Simulation summary

Task: estimate the r²SCAN with hybrid band edges result for an a-Y0.7La0.3O0.91N0.39/GaN stack (remark: a learned potential made the glass; this method failed a lab check: barrier for electrons).
Answer: CBM of Y0.7La0.3O0.91N0.39 relative to GaN 0.679 eV

Task: estimate the r²SCAN+rVV10 with HSE06 band edges result for a film of Pt(001) on GeO2(110) (rutile type).
Answer: n-type SBH 1.02 eV

Q: What does r²SCAN+rVV10 with HSE06 band edges give for tetragonal VNi3(001) on a tetragonal Ba2OTe(001) substrate (remark: this method failed a lab check: a barrier's change between two metals on one substrate)?
A: The n-type SBH is 0.21 eV and the p-type SBH is 2.21 eV.

Task: estimate the r²SCAN+rVV10 with HSE06 band edges result for cubic MgAg(110) on a monoclinic Nb2O5(001) substrate (remark: this method failed a lab check: a barrier's change between two metals on one substrate).
Answer: n-type SBH 0.26 eV and p-type SBH 3.84 eV

Task: estimate the r²SCAN with HSE06 band edges result for Sc on 6H-SiC(0001) (remark: this method failed its lab check).
Answer: n-type SBH 1.10 eV and p-type SBH 1.81 eV

Task: estimate the r²SCAN with HSE06 band edges result for a NbC/N-terminated diamond(110) stack (remark: this method failed its lab check).
Answer: n-type SBH 1.67 eV and p-type SBH 3.62 eV

Task: estimate the r²SCAN+rVV10 with HSE06 band edges result for cubic RhSi(110) on an orthorhombic P(010) substrate (remark: this method failed a lab check: a barrier's change between two metals on one substrate).
Answer: n-type SBH 0.33 eV and p-type SBH 0.06 eV

Task: estimate the r²SCAN with HSE06 band edges result for a LuSi/6H-SiC(0001) stack (remark: this method failed its lab check).
Answer: n-type SBH 0.87 eV and p-type SBH 2.04 eV

Task: estimate the r²SCAN with HSE06 band edges result for a NbPtSi/4H-SiC(000-1) stack (remark: this method failed its lab check).
Answer: n-type SBH 1.05 eV and p-type SBH 2.08 eV

Task: estimate the r²SCAN+rVV10 with HSE06 band edges result for a film of Ni(001) on fluorite-type PbF2(110).
Answer: n-type SBH 2.39 eV

Task: estimate the r²SCAN with hybrid band edges result for an a-ZrO2/MoS2 monolayer stack (remark: a learned potential made the glass; this method failed its lab check).
Answer: CBM of ZrO2 relative to MoS2 1.768 eV and VBM of MoS2 relative to ZrO2 1.591 eV

Q: What does r²SCAN+rVV10 with HSE06 band edges give for a film of RuAl(110) on rock salt-type SrO(110)?
A: The n-type SBH is 1.65 eV.

Task: estimate the r²SCAN+rVV10 with HSE06 band edges result for GeS monolayer on a Ru(10-10) electrode (remark: the sheet didn't stay whole; this method failed a lab check: a barrier's change between two contacts, against spectra).
Answer: n-type SBH 0.466 eV and p-type SBH 1.934 eV

Task: estimate the r²SCAN+rVV10 with HSE06 band edges result for HfSe2 monolayer on a Co(0001) electrode (remark: this method failed a lab check: a barrier's change between two contacts, against spectra).
Answer: n-type SBH 0.213 eV and p-type SBH 0.923 eV

Q: What does r²SCAN+rVV10 with HSE06 band edges give for cubic AuZn(111) on a rhombohedral ZrCl2(0001) substrate (remark: this method failed a lab check: a barrier's change between two metals on one substrate)?
A: The n-type SBH is 1.08 eV and the p-type SBH is 0.29 eV.

Task: estimate the r²SCAN+rVV10 with HSE06 band edges result for Pm-3m RuAl(110) on R-3 MgPdF6(01-12) (remark: this method failed a lab check: a barrier's change between two metals on one substrate).
Answer: n-type SBH 0.86 eV and p-type SBH 3.38 eV